wurtzite OZn, Ce at the Zn position (Ce_{Zn}) / r2SCAN with HSE06 band edges (remark: further charges may be stable) / (2+/+) charge transition level above the VBM 1.66 eV / (2+/+) charge transition level below the CBM 0.87 eV
orthorhombic CuS3ScSr (Cmcm, No. 63), Zr at the Sc position (Zr_{Sc}) / r2SCAN with HSE06 band edges (remark: further charges may be stable) / FWHM at 300 K of the luminescence from hole capture by a centre of charge 0 0.32 eV
Zn4Te3Se (P-43m), N on Se's site, in the growth that favours it most / r2SCAN+rVV10 with HSE06 band edges / formation energy with the Fermi level at midgap 1.56 eV
monoclinic CuHf4Si4 (C2/m, No. 12), (001) surface, HfSi-terminated, with HfSi and Cu beneath / r2SCAN / outward relaxation of surface Hf atoms relative to the slab center -0.11 Å / outward relaxation of surface Si atoms relative to the slab center 0.10 Å
rutile O2Sn, pair made of Ga at the Sn position and N at the O position (Ga_{Sn}–N_{O}) / r2SCAN (remark: Ga_Sn–N_O(+3) has rearranged away from the named sites; N_O(+4) may not be converged; the host may rearrange around N_O(+4)) / E_b for (Ga_{Sn}–N_{O}) (q = +3) from Ga_{Sn} (q = -1) + N_{O} (q = +4) (isolated defects minus complex) 3.84 eV
MgGa2SiN4 (I-42m), O on N's site, in the growth that favours it most / r2SCAN with HSE06 band edges (remark: further charges may be stable) / ΔE_f(q = +1) with the Fermi energy at the VBM -1.66 eV / ΔE_f(q = -1) with the Fermi energy at the VBM 6.71 eV
zinc-blende Si0.5Ge0.5, pair made of a F interstitial and a H interstitial (F_{i}–H_{i}), ordered alloy structure / HSE06 (remark: F_i(+1) can rearrange into a lower defect; F_i can rearrange into a lower defect) / E_b for Fermi level at the valence band maximum (isolated defects minus complex) 0.47 eV
trigonal CW2 (P-31m, No. 162), dilute Sc at the W position (Sc_{W}) / r2SCAN / enthalpy of solution at saturation -0.38 eV / misfit volume ΔV 2.8 Å³ per solute atom